{"compound": "tetragonal In5AgTe4Se4", "space_group": "P-42m, no. 111", "method": "r²SCAN+rVV10", "hole mass (in the ab plane) [m_e]": 0.61, "hole mass (along c) [m_e]": 13}
{"compound": "Al2PbSi2O8 feldspar", "method": "DFT-r2SCAN", "hole mass (at 4° from c) [m_e]": 4.6, "hole mass (at 4° from the normal to the bc plane) [m_e]": 25}
{"compound": "CuCdF4", "space_group": "I4/mcm", "method": "DFT-r2SCAN", "hole mass (in the ab plane) [m_e]": 25}
{"compound": "hexagonal gallium(III) sulfide", "method": "DFT-r2SCAN", "hole mass (in the ab plane) [m_e]": 7.4, "hole mass (along c) [m_e]": 0.63}
{"compound": "Sr6PN2F3", "space_group": "C2/m", "method": "DFT-r2SCAN", "hole mass (along b) [m_e]": 4.1, "hole mass (at 3° from a) [m_e]": 4.3, "hole mass (at 3° from the normal to the ab plane) [m_e]": 25}
{"compound": "K6PaO6", "space_group": "R-3", "method": "DFT-r2SCAN", "hole mass (in the ab plane) [m_e]": 31, "hole mass (along c) [m_e]": 26}
{"compound": "monoclinic ordered Rb0.5Na0.5InBr2", "space_group": "P2/m, no. 10", "method": "r²SCAN+rVV10", "hole mass (at 5° from c) [m_e]": 1.2, "hole mass (along b) [m_e]": 3.0, "hole mass (at 5° from the normal to the bc plane) [m_e]": 4.4}
{"compound": "orthorhombic MgBaS2", "space_group": "Cmcm, no. 63", "method": "r²SCAN+rVV10", "hole mass (along c) [m_e]": 0.37, "hole mass (along b) [m_e]": 3.2, "hole mass (along a) [m_e]": 6.3}
{"compound": "triclinic C17H14Cl2O4", "space_group": "P-1, no. 2", "method": "r²SCAN+rVV10", "hole mass (at 16° from b) [m_e]": 14, "hole mass (at 22° from a) [m_e]": 36}
{"compound": "rhombohedral SmCsTe2", "space_group": "R-3m, no. 166", "method": "r²SCAN+rVV10", "hole mass (in the ab plane) [m_e]": 0.39, "hole mass (along c) [m_e]": 2.5}
{"compound": "rhombohedral IrBa3KO6", "space_group": "R-3c, no. 167", "method": "DFT-r2SCAN", "hole mass (in the ab plane) [m_e]": 14, "hole mass (along c) [m_e]": 16}
{"compound": "monoclinic RhRb2Cs2O4", "space_group": "C2/m, no. 12", "method": "DFT-r2SCAN", "hole mass (along b) [m_e]": 11, "hole mass (at 12° from [101]) [m_e]": 22}
{"compound": "monoclinic Pr3AsS5Cl2", "space_group": "Cc, no. 9", "method": "DFT-r2SCAN", "hole mass (at 11° from [10−1]) [m_e]": 1.4, "hole mass (at 27° from the normal to the ab plane) [m_e]": 5.0, "hole mass (along b) [m_e]": 8.0}
{"compound": "SrSb2F12", "space_group": "C2", "method": "r²SCAN+rVV10", "hole mass (along b) [m_e]": 9.6, "hole mass (at 5° from a) [m_e]": 30}
{"compound": "Ra2MgB6O12", "space_group": "R-3", "method": "DFT-r2SCAN", "hole mass (in the ab plane) [m_e]": 2.5, "hole mass (along c) [m_e]": 32}
{"compound": "NaLiHfO3", "space_group": "C2/c", "method": "DFT-r2SCAN", "hole mass (at 7° from the normal to the bc plane) [m_e]": 1.1, "hole mass (at 7° from c) [m_e]": 3.8, "hole mass (along b) [m_e]": 5.6}
{"compound": "triclinic C15H17N5S2", "space_group": "P-1, no. 2", "method": "r²SCAN+rVV10", "hole mass (at 15° from a) [m_e]": 5.8, "hole mass (at 13° from [1−10]) [m_e]": 20}
{"compound": "monoclinic NpCeK2N4", "space_group": "P2/m, no. 10", "method": "DFT-r2SCAN", "hole mass (at 14° from a) [m_e]": 1.5, "hole mass (along b) [m_e]": 4.4, "hole mass (at 14° from the normal to the ab plane) [m_e]": 7.0}
{"compound": "monoclinic SnZn3K2P4", "space_group": "Cm, no. 8", "method": "DFT-r2SCAN", "hole mass (along b) [m_e]": 0.19, "hole mass (at 6° from c) [m_e]": 0.77, "hole mass (at 6° from the normal to the bc plane) [m_e]": 4.3}
{"compound": "orthorhombic Li5PO4F2", "space_group": "Amm2, no. 38", "method": "DFT-r2SCAN", "hole mass (along b) [m_e]": 1.3, "hole mass (along c) [m_e]": 8.8, "hole mass (along a) [m_e]": 19}
{"compound": "orthorhombic La3AsO7", "space_group": "Cmcm, no. 63", "method": "DFT-r2SCAN", "hole mass (along c) [m_e]": 4.0, "hole mass (along b) [m_e]": 6.8, "hole mass (along a) [m_e]": 14}
{"compound": "triclinic ordered Ge0.4375Si0.5625", "space_group": "P1, no. 1", "method": "DFT-r2SCAN", "hole mass (at 10° from [1−11]) [m_e]": 0.26, "hole mass (at 25° from a) [m_e]": 0.28, "hole mass (at 6° from [111]) [m_e]": 0.30}
{"compound": "monoclinic disodium hydrogen phosphate", "space_group": "P21/c, no. 14", "method": "DFT-r2SCAN", "hole mass (along b) [m_e]": 11, "hole mass (at 2° from the normal to the bc plane) [m_e]": 14, "hole mass (at 2° from c) [m_e]": 37}
{"compound": "monoclinic Cs2OHF", "space_group": "P21/m, no. 11", "method": "DFT-r2SCAN", "hole mass (at 4° from a) [m_e]": 5.6, "hole mass (along b) [m_e]": 8.8, "hole mass (at 4° from the normal to the ab plane) [m_e]": 27}